Simulation summary

Compound  Case  Functional  Distance between Re and O [Å]  Distance between Re and Cl [Å]  Cl-Re-O bond angle [deg]
gaseous ReOCl⁺  quartet, cation of: chlorooxorhenium  ωB97X-D3(BJ)  1.646  2.167  131